Simulation summary

| Crystal | Space group | Theory | Remark | Result |
|---|---|---|---|---|
| intermetallic Hf5TiCo4Li6 | Amm2, orthorhombic | MACE-MPA-0 (machine-learned potential) | - | G_VRH 28.62 GPa; Hill Young's modulus EH 76.33 GPa; highest Γ-point phonon frequency of the simulation cell 432.4 1/cm; ΔE_mix vs. P-62m Hf3Co2Li3 and P-62m Ti3Co2Li3 3.150 meV/atom; Poisson's ratio (Voigt–Reuss–Hill average) 0.333; polycrystalline longitudinal sound velocity 3.883 km s⁻¹ |
| magnesium zinc sulfide Mg2Zn3S5 | C2, monoclinic | DFT (r2SCAN) | - | G_VRH 28.15 GPa; Hill Young's modulus EH 74.51 GPa; Poisson's ratio (Voigt–Reuss–Hill average) 0.323; polycrystalline longitudinal sound velocity 5.771 km s⁻¹; transverse sound velocity vt of the polycrystalline aggregate 2.950 km s⁻¹; Debye temperature (elastic) 357.8 K |
| intermetallic CoNi4 | I4/m, tetragonal | MACE-MPA-0 (machine-learned potential) | - | G_VRH 106.0 GPa; Hill Young's modulus EH 273.9 GPa; elastic stiffness c11 337.7 GPa; elastic stiffness c12 148.1 GPa; elastic stiffness c13 174.1 GPa; elastic stiffness c33 305.8 GPa |
| intermetallic Pd2Ag7 | P-62m, hexagonal | PET-OMAD-S (machine-learned potential) | - | G_VRH 31.93 GPa; Hill Young's modulus EH 88.33 GPa; elastic stiffness c11 191.2 GPa; elastic stiffness c12 109.6 GPa; elastic stiffness c13 81.93 GPa; elastic stiffness c33 204.2 GPa |
| La2SiBr2 | C2/m, monoclinic | r2SCAN+D3(BJ) | - | G_VRH 14.49 GPa; Hill Young's modulus EH 36.40 GPa; Poisson's ratio (Voigt–Reuss–Hill average) 0.256 |
| magnesium tantalum oxide Mg2Ta2O7 | P-1, triclinic | MACE-MPA-0 (machine-learned potential) | - | G_VRH 53.77 GPa; Hill Young's modulus EH 139.6 GPa; Poisson's ratio (Voigt–Reuss–Hill average) 0.298; polycrystalline longitudinal sound velocity 5.565 km s⁻¹; transverse sound velocity vt of the polycrystalline aggregate 2.987 km s⁻¹; Debye temperature (elastic) 421.4 K |
| intermetallic Rh4Al9In3 | P1, triclinic | PET-OMat-S (machine-learned potential) | - | G_VRH 35.07 GPa; Hill Young's modulus EH 95.01 GPa; highest Γ-point phonon frequency of the simulation cell 380.6 1/cm; ΔE_mix vs. Pnma RhIn3 and Pnma RhAl3 84.65 meV/atom; Poisson's ratio (Voigt–Reuss–Hill average) 0.354; polycrystalline longitudinal sound velocity 5.104 km s⁻¹ |
| calcium zinc cadmium silicide Ca8Zn3CdSi4 | Pm-3m, cubic | PET-OMat-S (machine-learned potential) | - | G_VRH 28.57 GPa; Hill Young's modulus EH 68.69 GPa; highest Γ-point phonon frequency of the simulation cell 222.6 1/cm; ΔE_mix vs. Fm-3m Ca2ZnSi and Fm-3m Ca2CdSi 0.622 meV/atom; Poisson's ratio (Voigt–Reuss–Hill average) 0.202; polycrystalline longitudinal sound velocity 4.914 km s⁻¹ |
| copper cobalt antimonide Cu9CoSb2 | P-3m1, trigonal | MACE-MPA-0 (machine-learned potential) | - | G_VRH 25.01 GPa; Hill Young's modulus EH 69.55 GPa; highest Γ-point phonon frequency of the simulation cell 207.9 1/cm; ΔE_mix vs. Pm-3m Cu3Sb and Pm-3m Cu3Co 32.67 meV/atom; Poisson's ratio (Voigt–Reuss–Hill average) 0.390; polycrystalline longitudinal sound velocity 3.987 km s⁻¹ |
| LaZnIn | C2/m | MACE-MPA-0 (machine-learned potential) | - | G_VRH 27.88 GPa; Hill Young's modulus EH 70.89 GPa; Poisson's ratio (Voigt–Reuss–Hill average) 0.271; polycrystalline longitudinal sound velocity 3.591 km s⁻¹; transverse sound velocity vt of the polycrystalline aggregate 2.012 km s⁻¹; Debye temperature (elastic) 226.1 K |
| intermetallic Nb2WCu2Al4 | Cm, monoclinic | SevenNet-l3i5 (machine-learned potential) | - | G_VRH 47.46 GPa; Hill Young's modulus EH 128.6 GPa; highest Γ-point phonon frequency of the simulation cell 407.4 1/cm; Poisson's ratio (Voigt–Reuss–Hill average) 0.355; polycrystalline longitudinal sound velocity 5.396 km s⁻¹; transverse sound velocity vt of the polycrystalline aggregate 2.558 km s⁻¹ |
| AgLiCdSiSe2S2 | P1, triclinic | PET-OMAD-S+D3(BJ) (machine-learned potential) | - | G_VRH 16.00 GPa; Hill Young's modulus EH 43.58 GPa; highest Γ-point phonon frequency of the simulation cell 513.6 1/cm; ΔE_mix vs. I-4 AgLiCdSiS4 and I-4 AgLiCdSiSe4 -0.325 meV/atom; Poisson's ratio (Voigt–Reuss–Hill average) 0.362; polycrystalline longitudinal sound velocity 4.000 km s⁻¹ |
| intermetallic Zr2TiMoZn2 | Cmmm, orthorhombic | SevenNet-0 (machine-learned potential) | - | G_VRH 20.22 GPa; Hill Young's modulus EH 57.41 GPa; highest Γ-point phonon frequency of the simulation cell 205.7 1/cm; ΔE_mix vs. Cmmm Ti3MoZn2 and Cmmm Zr3MoZn2 -20.92 meV/atom; Poisson's ratio (Voigt–Reuss–Hill average) 0.420; polycrystalline longitudinal sound velocity 4.522 km s⁻¹ |
| TiTe4 | P4/mcc | MACE-MPA-0 (machine-learned potential) | - | G_VRH 22.53 GPa; Hill Young's modulus EH 55.09 GPa; elastic stiffness c11 80.20 GPa; elastic stiffness c12 27.29 GPa; elastic stiffness c13 9.48 GPa; elastic stiffness c33 55.38 GPa |
| rubidium sodium arsenide Rb2NaAs | P63/mmc, hexagonal | MACE-MPA-0 (machine-learned potential) | - | G_VRH 7.25 GPa; Hill Young's modulus EH 17.97 GPa; elastic stiffness c11 28.74 GPa; elastic stiffness c12 12.47 GPa; elastic stiffness c13 6.95 GPa; elastic stiffness c33 10.20 GPa |
| Cd2Zn2S3Se | Fmm2, orthorhombic | PET-OMat-S (machine-learned potential) | - | G_VRH 23.53 GPa; Hill Young's modulus EH 62.06 GPa; Poisson's ratio (Voigt–Reuss–Hill average) 0.319 |
| indium copper oxide InCu3O2 | Cmce, orthorhombic | DFT-PBEsol | - | G_VRH 6.46 GPa; Hill Young's modulus EH 18.68 GPa; Poisson's ratio (Voigt–Reuss–Hill average) 0.446; polycrystalline longitudinal sound velocity 3.315 km s⁻¹; transverse sound velocity vt of the polycrystalline aggregate 1.036 km s⁻¹; Debye temperature (elastic) 140.8 K |
| KAg3ZrS4 | P-43m | MACE-MPA-0+D3(BJ) (machine-learned potential) | - | G_VRH 4.84 GPa; Hill Young's modulus EH 13.93 GPa; elastic stiffness c11 58.46 GPa; elastic stiffness c12 27.41 GPa; elastic stiffness c44 1.61 GPa; highest Γ-point phonon frequency of the simulation cell 377.6 1/cm |
| rubidium lithium tungsten oxide RbLiWO4 | I-4, tetragonal | DFT-PBEsol | - | G_VRH 10.74 GPa; Hill Young's modulus EH 27.50 GPa; elastic stiffness c11 49.04 GPa; elastic stiffness c12 12.87 GPa; elastic stiffness c13 13.25 GPa |
| intermetallic HfFePtAl | F-43m, cubic | MACE-MPA-0 (machine-learned potential) | - | G_VRH 43.01 GPa; Hill Young's modulus EH 119.0 GPa; elastic stiffness c11 187.5 GPa; elastic stiffness c12 161.2 GPa; elastic stiffness c44 89.79 GPa; Poisson's ratio (Voigt–Reuss–Hill average) 0.383 |
| cesium sodium lead fluoride CsNaPbF6 | P312, trigonal | DFT-PBEsol | - | G_VRH 7.42 GPa; Hill Young's modulus EH 19.65 GPa; elastic stiffness c11 31.91 GPa; elastic stiffness c12 17.87 GPa |
| strontium rhodium oxide SrRh2O6 | P-31m, trigonal | DFT-PBEsol | doubtful | G_VRH 37.35 GPa; Hill Young's modulus EH 99.20 GPa; elastic stiffness c11 212.6 GPa; elastic stiffness c12 129.1 GPa; elastic stiffness c13 57.59 GPa; elastic stiffness c33 87.25 GPa |
| Cs2BaSrTe2F2 | P4mm | DFT-PBEsol | - | G_VRH 7.59 GPa; Hill Young's modulus EH 20.83 GPa; highest Γ-point phonon frequency of the simulation cell 231.9 1/cm; Poisson's ratio (Voigt–Reuss–Hill average) 0.371 |
| Ba2ZnIn | I4/mmm | MACE-MPA-0 (machine-learned potential) | - | G_VRH 16.83 GPa; Hill Young's modulus EH 41.50 GPa; elastic stiffness c11 42.39 GPa; elastic stiffness c12 17.65 GPa; elastic stiffness c44 20.68 GPa; Poisson's ratio (Voigt–Reuss–Hill average) 0.233 |
| Sc5ZrIn4 | P4/mmm | MACE-MPA-0 (machine-learned potential) | doubtful: it relaxed to a cell whose proportions differ from the given one's by over 8% | G_VRH 35.86 GPa; Hill Young's modulus EH 90.77 GPa; elastic stiffness c11 112.3 GPa; elastic stiffness c12 21.91 GPa; elastic stiffness c13 57.41 GPa; elastic stiffness c33 84.09 GPa |
| intermetallic PdAgZn2 | P4/mmm, tetragonal | PET-MAD-S 1.6 (machine-learned potential) | - | G_VRH 22.54 GPa; Hill Young's modulus EH 62.85 GPa; elastic stiffness c11 130.5 GPa; elastic stiffness c12 79.89 GPa; elastic stiffness c13 98.82 GPa; elastic stiffness c33 96.94 GPa |
| KScTeS | C2/m | DFT-PBEsol | doubtful: the cells may differ in a second way, such as a distortion that only some of them made, so their differences needn't come from the stated change | G_VRH 16.23 GPa; Hill Young's modulus EH 42.08 GPa |
| Ca3Sn2PbHg3O6Cl6 | Cm, monoclinic | DFT-PBEsol | - | G_VRH 17.82 GPa; Hill Young's modulus EH 47.45 GPa; highest Γ-point phonon frequency of the simulation cell 591.1 1/cm; ΔE_mix vs. Cm CaPbHgO2Cl2 and Cm CaSnHgO2Cl2 -3.156 meV/atom; Poisson's ratio (Voigt–Reuss–Hill average) 0.331; polycrystalline longitudinal sound velocity 3.477 km s⁻¹ |
| Y4HfC4N | I4/m | PET-OMat-S (machine-learned potential) | - | G_VRH 83.49 GPa; Hill Young's modulus EH 208.9 GPa; elastic stiffness c11 258.9 GPa; elastic stiffness c12 91.33 GPa; elastic stiffness c13 77.21 GPa; elastic stiffness c33 251.8 GPa |
| intermetallic MgPt4Ni2Pd2 | Imm2, orthorhombic | EAM (force field) | - | G_VRH 57.16 GPa; Hill Young's modulus EH 156.5 GPa; highest Γ-point phonon frequency of the simulation cell 389.3 1/cm; ΔE_mix vs. I4/mmm MgPt4Pd4 and I4/mmm MgPt4Ni4 10.76 meV/atom; Poisson's ratio (Voigt–Reuss–Hill average) 0.369; polycrystalline longitudinal sound velocity 4.363 km s⁻¹ |
| Zn3Ga2Ge3N8 | P-4, tetragonal | DFT-PBEsol | - | G_VRH 97.37 GPa; Hill Young's modulus EH 247.8 GPa; elastic stiffness c11 261.9 GPa; elastic stiffness c12 141.1 GPa |
| lanthanum aluminum oxide La4Al2O | I4/mmm, tetragonal | SevenNet-0 (machine-learned potential) | - | G_VRH 12.53 GPa; Hill Young's modulus EH 35.02 GPa; elastic stiffness c11 111.3 GPa; elastic stiffness c12 55.21 GPa; elastic stiffness c13 35.96 GPa; elastic stiffness c33 63.67 GPa |